Calculated properties

According to r2SCAN on rescaled PBEsol geometries, an unsupported (111) film with a thickness of 1.13 nm, made of Pt in Fm-3m (5 atomic layers, 300 K, current along [10-1]) (remark: not checked against measurements) has a ballistic electrical conductance per unit transverse length of 27.4 G₀/nm, a ballistic conductance normalised to cross-sectional area of 1.87 ×10¹⁵ S/m², a conductance per unit cross section relative to bulk in the ballistic limit of 0.918 and a ratio of electrical conductivity to that of the bulk for a common constant relaxation time of 0.703.
At the PBEsol on rescaled r2SCAN geometries level, a free-standing 1.14 nm thick (100) film of Rh in Fm-3m (6 atomic layers, with 6.9 F atoms/nm² adsorbed in an ordered layer on the top face, 300 K, current along [001]) (remark: not checked against measurements) shows a ballistic electrical conductance per unit transverse length of 20.9 G₀/nm, a ballistic conductance normalised to cross-sectional area of 1.43 ×10¹⁵ S/m², a conductance per unit cross section relative to bulk in the ballistic limit of 0.597, a ratio of electrical conductivity to that of the bulk for a common constant relaxation time of 0.381 and a ballistic conductance ratio G/G_clean (same crystallographic direction) of 0.742.
At the PBEsol + non-self-consistent spin-orbit coupling on rescaled r2SCAN geometries level, an unsupported (100) film with a thickness of 0.55 nm, made of IrSi in Pnma (6 atomic layers, both faces Si-terminated and cut 1.00 Å above the next Ir layer, 300 K, current along [010]) (remark: not checked against measurements) shows a ballistic electrical conductance per unit transverse length of 3.22 G₀/nm, a ballistic conductance normalised to cross-sectional area of 0.452 ×10¹⁵ S/m², a conductance per unit cross section relative to bulk in the ballistic limit of 0.664 and a ratio of electrical conductivity to that of the bulk for a common constant relaxation time of 0.406.
At the PBEsol on rescaled r2SCAN geometries level, an unsupported (110) film with a thickness of 0.68 nm, made of Ir in Fm-3m (5 atomic layers, 300 K, current along [1-10]) (remark: not checked against measurements; functionals differ widely on its moments) shows a width-normalised ballistic conductance for a chemical potential shift of -0.2 eV of 12.6 G₀/nm, a width-normalised ballistic conductance for a chemical potential shift of -0.1 eV of 14.5 G₀/nm, a width-normalised ballistic conductance for a chemical potential shift of +0.1 eV of 14.2 G₀/nm and a width-normalised ballistic conductance for a chemical potential shift of +0.2 eV of 14.1 G₀/nm.
At the RPBE on rescaled r2SCAN geometries level, a free-standing 0.64 nm thick (001) film of TiSi2 in Fddd (with a the shortest axis and c the longest, 3 atomic layers, with 5.1 O atoms/nm² adsorbed in an ordered layer on the top face, 300 K, current along [100]) (remark: not checked against measurements) shows a ballistic electrical conductance per unit transverse length of 2.87 G₀/nm, a ballistic conductance normalised to cross-sectional area of 0.344 ×10¹⁵ S/m², a conductance per unit cross section relative to bulk in the ballistic limit of 0.520, a ratio of electrical conductivity to that of the bulk for a common constant relaxation time of 0.230 and a ballistic conductance ratio G/G_clean (same crystallographic direction) of 0.554.
At the PBEsol on rescaled r2SCAN geometries level, an unsupported (101) film with a thickness of 1.78 nm, made of MoSi2 in I4/mmm (18 atomic layers, both faces Si-terminated and cut 0.99 Å above the next Mo layer, 300 K, current along [1-1-1]) (remark: not checked against measurements) shows a width-normalised ballistic conductance for a chemical potential shift of -0.2 eV of 7.86 G₀/nm, a width-normalised ballistic conductance for a chemical potential shift of -0.1 eV of 7.24 G₀/nm, a width-normalised ballistic conductance for a chemical potential shift of +0.1 eV of 6.60 G₀/nm and a width-normalised ballistic conductance for a chemical potential shift of +0.2 eV of 5.52 G₀/nm.
According to PBEsol + non-self-consistent spin-orbit coupling on rescaled r2SCAN geometries, an unsupported (100) film with a thickness of 0.45 nm, made of IrAl in Pm-3m (3 atomic layers, both faces Al-terminated, 300 K, current along [011]) (remark: not checked against measurements) has a width-normalised ballistic conductance for a chemical potential shift of -0.2 eV of 4.06 G₀/nm, a width-normalised ballistic conductance for a chemical potential shift of -0.1 eV of 4.62 G₀/nm, a width-normalised ballistic conductance for a chemical potential shift of +0.1 eV of 5.18 G₀/nm and a width-normalised ballistic conductance for a chemical potential shift of +0.2 eV of 5.09 G₀/nm.
At the DFT-r2SCAN level, a free-standing 0.21 nm thick (0001) film of Ru in P63/mmc (1 atomic layer, 300 K, current along [1-100]) (remark: not checked against measurements; magnetic here, unlike the bulk, perhaps spuriously) shows a width-normalised ballistic conductance for a chemical potential shift of -0.2 eV of 7.91 G₀/nm, a width-normalised ballistic conductance for a chemical potential shift of -0.1 eV of 8.00 G₀/nm, a width-normalised ballistic conductance for a chemical potential shift of +0.1 eV of 8.13 G₀/nm and a width-normalised ballistic conductance for a chemical potential shift of +0.2 eV of 8.16 G₀/nm.
According to RPBE on rescaled r2SCAN geometries, an unsupported (111) film with a thickness of 0.61 nm, made of CoSi2 in Fm-3m (6 atomic layers, both faces Si-terminated and cut 0.77 Å above the next Co layer, with 8.2 H atoms/nm² adsorbed in an ordered layer on the top face, 300 K, current along [10-1]) (remark: not checked against measurements) has a ballistic electrical conductance per unit transverse length of 4.29 G₀/nm, a ballistic conductance normalised to cross-sectional area of 0.534 ×10¹⁵ S/m², a conductance per unit cross section relative to bulk in the ballistic limit of 0.682, a ratio of electrical conductivity to that of the bulk for a common constant relaxation time of 0.729 and a ballistic conductance ratio G/G_clean (same crystallographic direction) of 0.518.
According to PBEsol + non-self-consistent spin-orbit coupling on rescaled r2SCAN geometries, an unsupported (110) film with a thickness of 0.42 nm, made of RuAl in Pm-3m (2 atomic layers, 300 K, current along [001]) (remark: not checked against measurements) has a ballistic electrical conductance per unit transverse length of 5.05 G₀/nm, a ballistic conductance normalised to cross-sectional area of 0.930 ×10¹⁵ S/m², a conductance per unit cross section relative to bulk in the ballistic limit of 0.735 and a ratio of electrical conductivity to that of the bulk for a common constant relaxation time of 0.495.
At the PBEsol on rescaled r2SCAN geometries level, a free-standing 2.32 nm thick (100) film of Cu in Fm-3m (13 atomic layers, 300 K, current along [011]) (remark: not checked against measurements) shows a ballistic electrical conductance per unit transverse length of 34.3 G₀/nm, a ballistic conductance normalised to cross-sectional area of 1.15 ×10¹⁵ S/m², a conductance per unit cross section relative to bulk in the ballistic limit of 0.969 and a ratio of electrical conductivity to that of the bulk for a common constant relaxation time of 0.921.
At the DFT-r2SCAN level, an unsupported (101) film with a thickness of 1.12 nm, made of CuAl2 in I4/mcm (18 atomic layers, both faces Al-terminated and cut 0.34 Å above the next Cu layer, 300 K, current along [1-1-1]) (remark: not checked against measurements; partly reconstructed from the ideal cut) shows a ballistic electrical conductance per unit transverse length of 7.86 G₀/nm, a ballistic conductance normalised to cross-sectional area of 0.542 ×10¹⁵ S/m², a conductance per unit cross section relative to bulk in the ballistic limit of 0.568 and a ratio of electrical conductivity to that of the bulk for a common constant relaxation time of 0.399.